Calculated properties

Mg3Cd3SeTe5 (P3m1) by vdW-DF2 → direction-averaged hole mass mh (harmonic mean) 0.267 mₑ
tetragonal CsNa4CuO2Se (P4/mmm) by r2SCAN+D3(BJ) (remark: doubtful) → direction-averaged hole mass mh (harmonic mean) 0.715 mₑ
tetragonal BeMg3Se4 (beryllium magnesium selenide) (I-42m) by r2SCAN → direction-averaged hole mass mh (harmonic mean) 0.524 mₑ
monoclinic ordered WS1.5Te0.5 (Pm) by rVV10 → direction-averaged hole mass mh (harmonic mean) 0.881 mₑ, G_VRH 31.95 GPa, Young's modulus E in the Hill approximation 79.46 GPa, Poisson's ratio νH in the Hill approximation 0.243
tetragonal Ca2LaNbO6 (calcium lanthanum niobium oxide) (I4/m) by r2SCAN (remark: doubtful) → direction-averaged hole mass mh (harmonic mean) 1.584 mₑ
orthorhombic ordered FrMnBr2.5Cl0.5 (Amm2) by r2SCAN (remark: not the ground state; doubtful) → direction-averaged hole mass mh (harmonic mean) 1.591 mₑ
tetragonal Rb2ZnH4 (rubidium zinc hydride) (I4/mmm) by PBEsol (remark: doubtful) → direction-averaged hole mass mh (harmonic mean) 0.499 mₑ
monoclinic InSbS (P21/m) by r2SCAN → direction-averaged hole mass mh (harmonic mean) 0.643 mₑ
tetragonal BiGaO2S (P4mm) by r2SCAN+D3(BJ) → direction-averaged hole mass mh (harmonic mean) 0.703 mₑ
monoclinic SrV2O6 (strontium vanadium oxide) (C2/m) by WC → direction-averaged hole mass mh (harmonic mean) 1.551 mₑ
Cu2CrS4 (P-42m) by r2SCAN (remark: doubtful) → direction-averaged hole mass mh (harmonic mean) 0.772 mₑ
monoclinic CsAgSn2O3 (cesium silver tin oxide) (C2) by r2SCAN → direction-averaged hole mass mh (harmonic mean) 0.756 mₑ